Calculated properties

vdW-DF2 predicts that EtOH adsorbed on Ru(0001), with a quarter layer of O in hcp hollows (2×2) (non-dissociative adsorption, θ = 0.99 nm⁻²) has a shortest bond length between an O atom of the adsorbate and an Ru atom of the surface of 2.32 Å.

vdW-DF2 predicts that CF3COOH on clean RuO2(110) (non-dissociative adsorption, θ = 0.85 nm⁻²) (remark: at best metastable, as a reacted form is lower in r2SCAN+rVV10) has a shortest bond length between an O atom of the adsorbate and an Ru atom of the surface of 2.21 Å.